DFT results

Calculations on an In atom (bonded to 6 O at 2.11 to 2.33 Å) in amorphous multicomponent oxide with In, Ga and Zn cations in a mole ratio of 10:1:1 (non-defective cell, melt-quench realization 7) with LAK on r²SCAN geometries (remark: such values missed their lab check, which had only other elements; a learned potential made the glass) yield a ¹¹⁵In nuclear quadrupole coupling constant (C_Q) of 59 MHz.

Calculations on an In atom (bonded to 5 O; 3.80 Å from the defect) at interstitial H (charge -1; as H on metal; nearest metals Ga at 1.5 Å, Ga at 2.8 Å, Ga at 3.0 Å, Ga at 3.3 Å and In at 3.4 Å) in amorphous In-Ga-O with In:Ga = 1:2 with DFT (r2SCAN) (remark: such values missed their lab check, which had only other elements; a learned potential made the glass; usually not the lowest form at this charge) yield a ¹¹⁵In nuclear quadrupole coupling constant (C_Q) of -242 MHz and a quadrupolar asymmetry parameter η_Q of 0.44.

Calculations on an In atom (bonded to 6 O; to 5 O without the defect; 3.92 Å from the defect) at an O vacancy (charge +2; the missing O was bonded to 2 In and 1 Ga; nearest metals Ga at 2.0 Å, In at 2.3 Å, In at 2.5 Å, Ga at 2.7 Å and In at 3.0 Å) in amorphous In-Ga-O with In:Ga = 2:1 with DFT (r2SCAN) (remark: such values missed their lab check, which had only other elements; a learned potential made the glass) yield a ¹¹⁵In nuclear quadrupole coupling constant (C_Q) of -177 MHz and a quadrupolar asymmetry parameter η_Q of 0.71.

Calculations on an In atom (bonded to 5 O; 2.68 Å from the defect) (the higher in coupling of 2 such) at interstitial H (charge -1; as a hydroxyl; nearest metals Zn at 2.5 Å, Zn at 2.6 Å, Zn at 2.6 Å, In at 2.7 Å and In at 2.7 Å) in amorphous In-Zn-O with In:Zn = 1:2 with HSE06 on r²SCAN geometries (remark: such values missed their lab check, which had only other elements; a learned potential made the glass; it may ionize in a larger cell; metals trap two of the electrons, and in HSE06 such forms are almost never as stable as charge +1; includes a lasting rearrangement of the glass) yield a ¹¹⁵In nuclear quadrupole coupling constant (C_Q) of 496 MHz.